First-principles data

Zr2Cu3Ga intermetallic (Fmmm) (at the lattice parameters of Zr2Zn3Ga) was studied in DFT-r2SCAN, where its average DOS within approximately ±0.4 eV of the Fermi level equals 0.804 states/eV per atom.
Na2SiMoN4 (I-4) ((001) in-plane biaxial strain of +1.5%) was studied in DFT-r2SCAN, where its electron band mass equals 2.25 m0.
Co4Ni3Ga intermetallic (I4/mmm) ((001) in-plane biaxial strain of +1%) was studied in PET-OMat-S (machine-learned potential), where its volume per atom equals 11.3 Å^3/atom.
the tantalum molybdenum carbide Ta3MoC4 (I4/mmm) was studied in AM05 (remark: doubtful: it includes the strain energy of another functional's geometry), where its formation energy equals -0.49 eV atom⁻¹.
BaBF5 (Pmn2_1) ((001) in-plane biaxial strain of +0.5%) was studied in DFT-PBEsol, where its strain energy equals -0.002 meV/atom and its average in-plane stress (σ_xx + σ_yy)/2 (tensile > 0) equals 0.435 GPa.
hexagonal Mg2Ni ([11-20], [1-100] shear strain component = +1.5%) was studied in DFT-PBEsol, where its computed E_gap equals 0.00 eV.
CoCuAl2 intermetallic (I4/mmm) (-2% uniaxial strain parallel to [110]) was studied in PET-OMAD-S (machine-learned potential), where its strain energy equals 1.403 meV/atom and its longitudinal stress in uniaxial tension (+) or compression (−) equals -1.943 GPa.
Sc3Pt2Ag intermetallic (P4/mmm) was studied in MACE-MPA-0 (machine-learned potential), where its wavenumber of the lowest-lying optical phonon at the Brillouin zone centre (negative if imaginary) equals 59.20 cm^-1.
Within DFT-r2SCAN, the magnesium aluminum zirconium oxide MgAl2ZrO6 (P-3m1) is found to have a unit-cell parameter a of 3.286 angstrom, a c of 11.29 angstrom, a mass per unit volume of 4.177 g cm⁻³ and a ⟨d_NN⟩ of 1.896 angstrom.
the vanadium cobalt silicide V5CoSi2 (P-4m2) was studied in MS0, where its computed E_gap equals 0.00 eV.
Within SevenNet-l3i5 (machine-learned potential), Mn3Fe3Co2Ni2 (P4mm) (-2.25% biaxial strain in the (001) plane, other dimensions held) is found to have a strain energy of 15.16 meV/atom and an average in-plane stress (σ_xx + σ_yy)/2 (tensile > 0) of -11.61 GPa.
Within PET-OMat-S (machine-learned potential), Mo2Ir3Co3 intermetallic (Pm) (+1% uniaxial strain parallel to [100]) is found to have a volume per atom of 13.3 Å^3/atom.